Computed values

crystal	system	method	remark	result
a-SiO2 with an OH site density of 4.1 sites/nm²	HfI4 adsorbed, A = 1.45 nm², P = 10 Pa	transition-state theory on rev-vdW-DF2//r²SCAN+rVV10	not checked against measurements; one patch of a glass that a learned potential made; the reference surface relaxed to a lower form; the slab has a lower form	log10 of the equilibrium fractional coverage by the intact molecule, ignoring reactions (250 °C) -4.9
amorphous Si3N4 with 4.3 NH2 and 4.3 NH per nm²	Mo(CO)6 adsorbed on a full inhibitor layer of acetic acid (bound by AcOH + NH2* → C2H3O2* + NH3; 4.3 per nm²), less one molecule per cell,, 1.16 nm² cell, gas at 10 Pa	transition-state theory on optB88-vdW//r²SCAN+rVV10	not checked against measurements; one patch of a glass that a learned potential made; the slab has a lower form; with estimated vibrations	log10 of the equilibrium fractional coverage by the intact molecule, ignoring reactions (250 °C) -6.0
clean ruthenium (0001) surface	tetrakis(dimethylamido)hafnium adsorbed on a full inhibitor layer of thiophene (bound by thiophene → C4H4S*; 2.5 per nm²), less one molecule per cell,, A = 1.57 nm², P = 10 Pa	transition-state theory on optB88-vdW//r²SCAN+rVV10	not checked against measurements; with estimated vibrations	log10 of the equilibrium fractional coverage by the intact molecule, ignoring reactions (250 °C) -5.6
bare TiN(100)	H2 adsorbed, 1.16 nm² cell, gas at 10 Pa	transition-state theory on optB88-vdW//r²SCAN+rVV10	not checked against measurements	log10 of the equilibrium fractional coverage by the intact molecule, ignoring reactions (250 °C) -8.6
clean tungsten (110) surface	tetrakis(dimethylamido)molybdenum adsorbed on a full inhibitor layer of (dimethylamino)trimethylsilane (bound by SiMe3(NMe2) → SiC5H14N* + ½ H2; 2.0 per nm²), less one molecule per cell,, A = 1.48 nm², P = 10 Pa	transition-state theory on optB88-vdW//r²SCAN+rVV10	not checked against measurements; with estimated vibrations	log10 of the equilibrium fractional coverage by the intact molecule, ignoring reactions (250 °C) 0.0
a-Al2O3 with an OH site density of 7.2 sites/nm²	MoCl5 adsorbed on a full inhibitor layer of 1-octanethiol (bound by OctSH + OH* → C8H17S* + H2O; 4.5 per nm²), less one molecule per cell,, A = 1.11 nm², P = 10 Pa	transition-state theory on rev-vdW-DF2//r²SCAN+rVV10	not checked against measurements; one patch of a glass that a learned potential made; the slab has a lower form; with estimated vibrations	log10 of the equilibrium fractional coverage by the intact molecule, ignoring reactions (400 °C) -7.7